Computed values

compound, system, theory, remark, "log10 of the reaction probability per collision from the gas (300 °C, if the layer doesn't block it)"
H abstraction from HCOOH* forming COOH* and H* on Ir(211) functionalized with 1.6 acac per nm², "1.82 nm² cell, acac: acetylacetonate", harmonic transition-state theory on optB88-vdW//rev-vdW-DF2, "the same calculation in rev-vdW-DF2 missed its lab check on clean surfaces' barriers; the layer has a lower arrangement that the search missed; counts from the reactant's rearranged layer; the top may be too high, as its layer is in a higher form than the reactant's; the search may have missed a lower arrangement of the layer; any barrier to entering the layer is left out", 0.0
the reaction CH3OH* → CH3O* + H* on Mo(321) precovered with 2.7 CH2CHCH2 per nm², 1.11 nm² cell, harmonic transition-state theory on rev-vdW-DF2, this method missed its lab check on clean surfaces' barriers; any barrier to entering the layer is left out, 0.0
HCOOH(ads) → COOH(ads) + H(ads) on Ru(10-15) with 0.6 nm⁻² of preadsorbed para-cymene, "1.69 nm² cell, cymene: p-cymene", harmonic transition-state theory on r²SCAN+rVV10//rev-vdW-DF2, the same calculation in rev-vdW-DF2 missed its lab check on clean surfaces' barriers; the search may have missed a lower arrangement of the layer; any barrier to entering the layer is left out, 0.0
reaction Rh(CH2CHCHCH2)(Cp)* → Rh(CH2CHCHCH)(Cp)* + H* on Rh(111) precovered with 7.6 CO per nm², 1.57 nm² surface supercell, harmonic transition-state theory on r²SCAN+rVV10//rev-vdW-DF2, "the same calculation in rev-vdW-DF2 missed its lab check on clean surfaces' barriers; only an estimate, as no saddle converged; the slab's lower magnetic state isn't used; may be too fast, as any rise to the separated fragments isn't counted", 0.0
"Si3H8* → SiH3SiH2* + SiH3* on Br-precovered, Si-terminated NbSi2(10-12) (6.5 Br/nm²)", 1.53 nm² surface supercell, harmonic transition-state theory on optB88-vdW//rev-vdW-DF2, "the same calculation in rev-vdW-DF2 missed its lab check on clean surfaces' barriers; the surface itself rearranges; the layer rearranges into a higher form than its reference, and a lower one may exist; only an estimate, as no saddle converged", -24.3